Q: What does DFT (r2SCAN) give for Fe at the Ga position in gallium nitride (charge-neutral, N↑ − N↓ = 5)?
A: The d_Fe–N (4 nearest N) is 1.97 Å and the harmonic iron–nitrogen stretch constant for the 4 closest nitrogen atoms is 8.1 eV/Å².